Q: What does ωB97M-V/SMD//B3LYP-D4 give for the second transition state in the aqueous cleavage of the Si-Si bond of Si(OSiH3)(SiH3)2-SiH3 (a cluster model of silicon under its native oxide) by HF2⁻ (3 further explicit waters, etchant at 1 mol/L, direct path with no adduct; at this point: 2 H transfers)?
A: The IAO partial charge of the central Si is 1.11 e and the IAO charge on the leaving Si is -0.09 e.

Q: What does ωB97M-V//r2SCAN+rVV10 give for the reaction [C4H10O2Si]H* + MoO2Cl2 → [C4H10O2Si]MoO2Cl* + HCl at a full inhibitor layer of butyltrihydroxysilane (bound by Si(nBu)(OH)3 + H* → SiC4H11O2* + H2O; 2.8 per nm²) on amorphous SiO2 surface bearing 4.1 OH groups per nm² (1.45 nm² supercell) (remark: not checked against measurements; one patch of a glass that a learned potential made; the slab has a lower form)?
A: The saddle-point energy relative to the isolated reactants is -0.25 eV, the activation barrier from the adsorbed state is 0.81 eV, the ΔE_rxn (separated reactants → adsorbed products) is -0.46 eV and the E(separated products) − E(separated reactants) is -0.22 eV.

Q: What does ωB97M-V//r2SCAN+rVV10 give for the reaction SiH4(g) → SiH3* + H* (dissociative adsorption; SiH3 goes to the P atom and H to the In atom) at the two atoms of one dimer (bare In and bare P) on clean mixed-dimer InP(001)-(2×4) surface (2.77 nm² surface cell) (remark: r2SCAN+rVV10 missed its lab check on barriers)?
A: The activation energy from the adsorbed state is 0.95 eV, the energy of the transition state above the separated reactants is 0.72 eV, the activation energy of the reverse reaction is 1.48 eV and the overall energy barrier (largest rise from any state to a later one) is 0.95 eV.

Q: What does rev-vdW-DF2 give for Cu(CH3N(CH3)CH2CH(CH2)O) adsorbed on Al-terminated θ-CuAl2(001) (remark: this method missed its lab check)?
A: The formation energy with Cu(s), CH4(g), H2O(g), NH3(g) and H2(g) as reference species is 2.91 eV.